First-principles data

[PBEsol] LaVN₂F₂ (Imma) (remark: doubtful): harmonic mean of the directional hole effective masses = 1.319 m₀
[PW91] GePb₂ (I-4m2), (100) slab, film 9.3 angstroms in thickness: theoretical band gap = 0.0 eV
[PBE+rVV10L] ordered In₀.₅Ga₀.₅S₀.₂₅Se₀.₇₅ (Cm), ultrathin sheet, 2-layer slab (remark: doubtful): EA = 4.8 eV
[PBE] MoC, thin (10-10)-oriented layer, roughly 10 Å in thickness, outermost C sites occupied by As: DOS near EF (about ±0.2 eV) = 0.601 states/eV per atom
[SCAN] CdBe₄S₃Se₂ (Cm), Oᵢ⁰, 30 atoms per supercell, pure elements as reference (remark: doubtful: it includes the strain energy of another functional's geometry): E_form = -1.1 eV
[PBEsol] GeSi15 (P3m1), neutral Si vacancy (site 13 of 15), 48-atom cell (remark: doubtful: the moment doesn't fit the electron count, so bands are partly filled on this k-mesh): theoretical electronic gap between occupied and empty levels = 0.000 eV
[optB88-vdW] SrSnP (P4/nmm), Sb_{Sn}, with 25% antimony (remark: doubtful): DOS near EF (about ±0.4 eV) = 0.286 states/eV per atom
[PBE] BaNa₉ (P-6m2), (11-20) slab, film 3.9 angstroms in thickness: surface energy γ = 0.2 J/m2